[DFT (PBEsol)] Y2Pt5Cu5 (Pmmm), neutral Pt vacancy (next to 4 Cu, 5 Pt and 3 Y), 24-atom cell, from the pure elements: formation enthalpy = 1.65 eV
[optPBE-vdW] ordered GaP0.5Sb0.5 (P1, triclinic), neutral vacant Sb site (Va(Sb)) (site 1 of 3), 24-atom cell, from the pure elements (remark: doubtful: it includes the strain energy of another functional's geometry): formation enthalpy = 1.68 eV
[GAM] Y2Sc4Ge3O2 (I4/mmm, tetragonal), neutral vacant Y site (Va(Y)), 33-atom cell, from the pure elements (remark: doubtful: it includes the strain energy of another functional's geometry): formation enthalpy = 3.15 eV
[rev-vdW-DF2] ZrSn3S5Se3 (P3m1, trigonal), neutral antisite Se on the Sn sublattice (Se(Sn)) (site 3 of 3), 36-atom cell, from the pure elements (remark: doubtful: it includes the strain energy of another functional's geometry): formation enthalpy = 1.73 eV
[PET-OMAD-S (machine-learned potential)] Ga6AsSb5 (R3, rhombohedral), neutral vacant Ga site (Va(Ga)) (site 2 of 4), 24-atom cell, from the pure elements: formation enthalpy = 1.90 eV
[vdW-DF2] SrPdZnGa2 (I-4m2, tetragonal), neutral vacant Sr site (Va(Sr)), 25-atom cell, from the pure elements (remark: doubtful: it includes the strain energy of another functional's geometry): formation enthalpy = 2.06 eV
[HSE06 hybrid DFT] Mg3Cd3STe5 (P3m1, trigonal), neutral Cd self-interstitial (Cd(i)), 48-atom cell, from the pure elements (remark: doubtful: it includes the strain energy of another functional's geometry): formation enthalpy = 1.79 eV
[HSE06 hybrid DFT] tin sesquisulfide, neutral antisite Sn on the S sublattice (Sn(S)) (3-fold site) in a sheet, 30-atom cell, S-rich: formation enthalpy = 3.30 eV
[PBEsol+D3(BJ)] InClBr2 (C2), neutral Br-on-Cl antisite, 32-atom cell, from the pure elements (remark: doubtful: it includes the strain energy of another functional's geometry): formation enthalpy = 0.15 eV
[MS-PBEl] TiGaF5 (C2/c, monoclinic), neutral vacant Ga site (Va(Ga)), 28-atom cell, from the pure elements (remark: doubtful: it includes the strain energy of another functional's geometry): formation enthalpy = 0.74 eV
[r2SCAN meta-GGA] quadruple perovskite SrFe4Cu3O12 (Im-3, cubic), neutral vacant O site (Va(O)), 40-atom cell, from the pure elements (remark: doubtful): formation enthalpy = 1.92 eV
[PET-MAD-S 1.6+D3(BJ) (machine-learned potential)] InGa3S4 (R3m), neutral Ga interstitial, 32-atom cell, from the pure elements: formation enthalpy = 1.58 eV
[r2SCAN+rVV10] TiSn2PtSe8 (P2/m, monoclinic), neutral antisite Se on the Sn sublattice (Se(Sn)) (site 2 of 2), 24-atom cell, from the pure elements: formation enthalpy = 1.67 eV
[WC] Cs2KIrH6 (Fm-3m, cubic), neutral vacant Cs site (Va(Cs)), 40-atom cell, from the pure elements (remark: doubtful: it includes the strain energy of another functional's geometry): formation enthalpy = 2.94 eV
[DFT (PBEsol)] LaZr8 (I4/mmm), neutral Zr vacancy (next to 2 La and 10 Zr), 27-atom cell, Zr-rich: formation enthalpy = 1.38 eV
[BEEF-vdW] Sr2Zn4AlGe3 (P-4m2, tetragonal), neutral vacant Ge site (Va(Ge)) (4-fold site), 30-atom cell, from the pure elements (remark: doubtful: it includes the strain energy of another functional's geometry): formation enthalpy = 0.90 eV
[DFT (PBEsol)] Ca2SnBiO6 (R3, rhombohedral), neutral Ca self-interstitial (Ca(i)), 30-atom cell, from the pure elements: formation enthalpy = -3.08 eV
[HSE06 hybrid DFT] Ge2SiC (Pm, monoclinic), neutral vacant Ge site (Va(Ge)) (site 2 of 6), 24-atom cell, from the pure elements (remark: doubtful: it includes the strain energy of another functional's geometry): formation enthalpy = 0.92 eV
[DFT (PBEsol)] Hf3Zr3TaN8 (R-3m, rhombohedral), neutral vacant Hf site (Va(Hf)), 30-atom cell, from the pure elements: formation enthalpy = 4.50 eV
[r2SCAN+SOC] SrMg6La5 (C2/m, monoclinic), neutral vacant La site (Va(La)) (site 2 of 3), 24-atom cell, from the pure elements (remark: doubtful: it includes the strain energy of another functional's geometry): formation enthalpy = 1.78 eV
[DFT (PBEsol)] V2PdCu (P4/mmm, tetragonal), neutral vacant Cu site (Va(Cu)), 32-atom cell, from the pure elements: formation enthalpy = 2.04 eV
[DFT-LDA] Mg2Cd4SeTe5 (Pmm2, orthorhombic), neutral vacant Te site (Va(Te)) (site 4 of 5), 24-atom cell, from the pure elements (remark: doubtful: it includes the strain energy of another functional's geometry): formation enthalpy = 3.25 eV
[r2SCAN+rVV10] K3NaZn2Sn2 (Pm), neutral H interstitial, 32-atom cell, from the pure elements (remark: doubtful: it includes the strain energy of another functional's geometry): formation enthalpy = 0.38 eV
[HSE06 hybrid DFT] ZrZn3 (Pm-3m, cubic), neutral vacant Zn site (Va(Zn)), 32-atom cell, Zr-rich (remark: doubtful: it includes the strain energy of another functional's geometry): formation enthalpy = 1.42 eV